Calculated properties

crystal	system	theory	remark	optical permittivity along a	optical permittivity along b	optical permittivity along c
(001) TiO2/SiO2 SL (anatase)	3 and 1 cation planes in turn, stress-free, space group C2, the ideal anatase cell's axes a ≤ b	LDA	the same calculation in PBEsol on the r2SCAN+rVV10 structure missed its lab check	5.80	5.80	5.62
rutile TiO2 with 2 La for Ti and 1 O vacancy in 8 formula units	lowest arrangement found, (001) film at -2% biaxial strain, space group P1, the ideal rutile cell's axes a ≤ b	LDA	the same calculation in PBEsol on the r2SCAN+rVV10 structure missed its lab check; the rutile cell is partly reconstructed	5.04	5.14	5.49
Al/Cl co-substituted anatase TiO2 with 1 Al on the Ti sublattice and 1 Cl on the O sublattice per 16 f.u.	space group P1, fully optimized lattice, most stable atomic arrangement found, axes referred to ideal anatase with a ≤ b	PBEsol	the same calculation in PBEsol on the r2SCAN+rVV10 structure missed its lab check	6.63	6.48	6.08
La/F co-substituted anatase TiO2 with 2 La on the Ti sublattice and 2 F on the O sublattice per 8 f.u.	lowest-energy arrangement identified, zero stress, space group P-1, ideal anatase cell setting with a ≤ b	PBEsol on r2SCAN+rVV10 geometries	this method missed its lab check; the anatase cell is partly reconstructed	5.08	5.61	5.38
rutile TiO2 with 1 Al for Ti and 1 F for O in 8 formula units	lowest arrangement found, (001) film at 0% biaxial strain, space group Cm, the ideal rutile cell's axes a ≤ b	LDA	the same calculation in PBEsol on the r2SCAN+rVV10 structure missed its lab check	6.39	6.39	7.45
TiO2 in its rutile form	(111) film at -3% biaxial strain, space group Cm, the ideal rutile cell's axes a ≤ b	PBEsol on r2SCAN+rVV10 geometries	this method missed its lab check	7.54	7.54	8.64
Ruddlesden-Popper Sr2TiO4 supercell (4 f.u.) containing 2 La and 2 Na on the Sr sublattice	lowest arrangement found, stress-free, space group Cmm2, the ideal Ruddlesden-Popper cell's axes a ≤ b	PBEsol on r2SCAN+rVV10 geometries	this method missed its lab check	5.09	5.09	4.63
RP-structured Ca3Ti2O7	(001) film at 0% biaxial strain, space group Cmc21, the ideal Ruddlesden-Popper cell's axes a ≤ b	PBEsol	the same calculation in PBEsol on the r2SCAN+rVV10 structure missed its lab check	5.48	5.48	5.23
(001) superlattice composed of the perovskites SrTiO3 and BaTiO3	2 and 2 cation planes in turn, stress-free, space group Cm, pseudocubic axes a ≤ b	LDA	the same calculation in PBEsol on the r2SCAN+rVV10 structure missed its lab check; its symmetry isn't settled	6.31	6.31	6.29
perovskite phase of NdInO3	space group Pnma, zero stress, pseudocubic axes with a ≤ b ≤ c	PBEsol	the same calculation in PBEsol on the r2SCAN+rVV10 structure missed its lab check	4.70	4.94	4.94
rutile TiO2 with 2 Al_Ti and 1 V_O per 8-f.u. cell	lowest arrangement found, (101) film at 0% biaxial strain, space group Cm, the ideal rutile cell's axes	PBEsol	the same calculation in PBEsol on the r2SCAN+rVV10 structure missed its lab check	5.50	5.51	6.46
Ti-site-substituted CaTiO3 in the perovskite structure (4 Hf per 8 f.u.)	single SQS, zero stress, space group P1, pseudocubic axes with a ≤ b ≤ c	PBEsol on r2SCAN+rVV10 geometries	this method missed its lab check	5.05	5.10	5.09
Ti-site-substituted CaTiO3 in the perovskite structure (2 Sn per 8 f.u.)	single SQS, zero stress, space group P21, pseudocubic axes with a ≤ b ≤ c	LDA	the same calculation in PBEsol on the r2SCAN+rVV10 structure missed its lab check	5.71	5.64	5.58
rutile TiO2 with 1 Mg for Ti and 1 O vacancy in 8 formula units	lowest arrangement found, (001) film at +2% biaxial strain, space group P1, the ideal rutile cell's axes a ≤ b	PBEsol	the same calculation in PBEsol on the r2SCAN+rVV10 structure missed its lab check	5.73	5.78	6.73
anatase TiO2 with 2 Ce for Ti in 8 formula units	one quasi-random cell, stress-free, space group P-1, the ideal anatase cell's axes a ≤ b	LDA	the same calculation in PBEsol on the r2SCAN+rVV10 structure missed its lab check; the anatase cell is partly reconstructed	6.59	7.14	6.33
rutile TiO2 with 3 Ga for Ti and 1 interstitial Ga in 16 formula units	lowest arrangement found, stress-free, space group P1, the ideal rutile cell's axes a ≤ b	PBEsol	the same calculation in PBEsol on the r2SCAN+rVV10 structure missed its lab check; the rutile cell can't hold a distortion that may lower it	5.92	5.84	7.11
(Y, Nb) co-doped BaTiO3 perovskite (1 Y and 1 Nb on Ti sites per 8 f.u.)	zero-stress geometry with Cm symmetry, lowest-energy atomic arrangement found, axes chosen so that apc ≤ bpc ≤ cpc	PBEsol	the same calculation in PBEsol on the r2SCAN+rVV10 structure missed its lab check	5.50	5.50	5.27
anatase TiO2 with 2 In for Ti and 2 F for O in 8 formula units	lowest arrangement found, stress-free, space group P-421m, the ideal anatase cell's axes a ≤ b	LDA	the same calculation in PBEsol on the r2SCAN+rVV10 structure missed its lab check	5.58	5.58	5.51
perovskite phase of SrZrO3	space group Pnma, zero stress, pseudocubic axes with a ≤ b ≤ c	PBEsol	the same calculation in PBEsol on the r2SCAN+rVV10 structure missed its lab check	4.65	4.68	4.68
4-formula-unit SrTiO3 perovskite supercell with 1 La substituted for Sr and 1 Al for Ti	minimum-energy configuration among those sampled, fully optimized, P1 symmetry, a ≤ b ≤ c in pseudocubic notation	PBEsol	the same calculation in PBEsol on the r2SCAN+rVV10 structure missed its lab check	5.63	5.74	5.71
(Al, Ta) co-doped rutile TiO2 with 1 Al and 1 Ta on Ti sites in 8 formula units	most stable configuration found, (001)-oriented film, +2% in-plane biaxial strain, Cm symmetry, axes of the ideal rutile cell, a ≤ b	LDA	the same calculation in PBEsol on the r2SCAN+rVV10 structure missed its lab check	6.28	6.28	7.52
(Y, Nb) co-doped CaTiO3 perovskite (1 Y and 1 Nb on Ti sites per 8 f.u.)	minimum-energy configuration among those sampled, fully optimized, P1 symmetry, a ≤ b ≤ c in pseudocubic notation	LDA	the same calculation in PBEsol on the r2SCAN+rVV10 structure missed its lab check	5.74	5.74	5.57
Ruddlesden-Popper Sr2TiO4 with 1 K for Sr and 1 Ta for Ti in 4 formula units	lowest arrangement found, stress-free, space group Pmm2, the ideal Ruddlesden-Popper cell's axes a ≤ b	PBEsol on r2SCAN+rVV10 geometries	this method missed its lab check	4.89	4.89	4.61
anatase TiO2 co-doped with 1 Ba substituting for Ti and 2 interstitial H per 16 formula units	space group C2, fully optimized lattice, most stable atomic arrangement found, axes referred to ideal anatase with a ≤ b	LDA	the same calculation in PBEsol on the r2SCAN+rVV10 structure missed its lab check	6.37	6.37	5.88
TiO2 in its rutile form	(001) layer locked in plane to the RhO2 lattice, P42/mnm space group, parent rutile cell with b ≥ a	LDA	the same calculation in PBEsol on the r2SCAN+rVV10 structure missed its lab check	7.70	7.70	8.69
rutile TiO2 with 1 Mg for Ti and 1 O vacancy in 8 formula units	lowest arrangement found, (101) film clamped to the lattice of RuO2, space group P1, the ideal rutile cell's axes	LDA	the same calculation in PBEsol on the r2SCAN+rVV10 structure missed its lab check; for one orientation of the dopants	6.29	6.11	6.92
anatase-phase TiO2 with 1 Ba substituted for Ti and 1 O atom removed in a cell of 8 formula units	configuration: lowest energy found, stress: zero, space group: Cm, axes: ideal anatase with a ≤ b	PBEsol on r2SCAN+rVV10 geometries	this method missed its lab check; the anatase cell is probably only metastable; the anatase cell is partly reconstructed; functionals give different space groups	6.13	5.24	5.37
RP-structured Ba2TiO4	(001) film at 0% biaxial strain, space group Fmm2, the ideal Ruddlesden-Popper cell's axes a ≤ b	PBEsol	the same calculation in PBEsol on the r2SCAN+rVV10 structure missed its lab check	5.27	5.27	5.03
(Ga, V) co-doped rutile TiO2 with 1 Ga and 1 V on Ti sites in 8 formula units	lowest-energy config. found, stress = 0, SG P1, ideal rutile axes, a ≤ b	PBEsol on r2SCAN+rVV10 geometries	this method missed its lab check	6.62	6.73	7.84
perovskite NaTaO3	(001) film at -2% biaxial strain, space group Pnma, pseudocubic axes a ≤ b	PBEsol	the same calculation in PBEsol on the r2SCAN+rVV10 structure missed its lab check	5.27	5.27	5.31
(111) superlattice composed of the perovskites SrTiO3 and SrHfO3	space group P21/c, 1 then 1 cation planes repeated, stress-free, pseudocubic axes c ≥ b ≥ a	LDA	the same calculation in PBEsol on the r2SCAN+rVV10 structure missed its lab check	5.24	5.27	5.27
a (001) superlattice of rock-salt SrO and BaO	2 and 2 cation planes in turn, stress-free, space group P4/nmm, pseudocubic axes a ≤ b	LDA	the same calculation in PBEsol on the r2SCAN+rVV10 structure missed its lab check	4.17	4.17	4.10